First-principles data

1. CaBi2TeSe3 [P3m1]: r2SCAN meta-GGA volume 30.5 Å³ per atom
2. rhombohedral Zr4C3 [R-3m]: r2SCAN meta-GGA volume 15.1 Å³ per atom
3. triclinic NaTiHg [P-1]: r2SCAN meta-GGA volume 22.7 Å³ per atom
4. NbTeF2 [P-1]: r²SCAN+rVV10 volume 18.3 Å³ per atom
5. monoclinic BiCu3O4 [P21/c]: r²SCAN+rVV10 volume 12.6 Å³ per atom
6. tetragonal BaNi2O2 [I41/amd]: r2SCAN meta-GGA volume 16.1 Å³ per atom
7. triclinic BiTi2O6 [P-1]: r²SCAN+rVV10 volume 12.2 Å³ per atom
8. rhombohedral W2SiO6 [R3m]: r2SCAN meta-GGA volume 13.2 Å³ per atom
9. LaZnO2 [P4mm]: r2SCAN meta-GGA volume 14.8 Å³ per atom
10. K2Sr6CrTi4Os3O24 [R-3m]: r²SCAN+U volume 12.0 Å³ per atom
11. monoclinic Au2SeS4 [P21/m]: r2SCAN meta-GGA volume 25.3 Å³ per atom
12. monoclinic Cu2SnO5 [C2/c]: r²SCAN+rVV10 volume 10.2 Å³ per atom
13. orthorhombic LaGaTcO5 [Pbam]: r2SCAN meta-GGA volume 12.5 Å³ per atom
14. monoclinic YCu3O6 [C2/m]: r2SCAN meta-GGA volume 12.8 Å³ per atom
15. Ca3Y2Sb4 [Cmcm]: r2SCAN meta-GGA volume 30.7 Å³ per atom
16. tetragonal RbKAgO(NO3) [P4]: r2SCAN meta-GGA volume 19.0 Å³ per atom